First-principles data

hybrid DFT (HSE06) gives PtZnLa2O6 (space group P21/c) a computed min. direct gap of 3.40 eV.
r2SCAN, for the best-conducting or the mean polarisation predicts that InHfCu2 (space group Fm-3m) has a photon energy at which the imaginary part of the interband dielectric function reaches 1 (highest-conductivity polarization or polarization average) of 0.43 eV.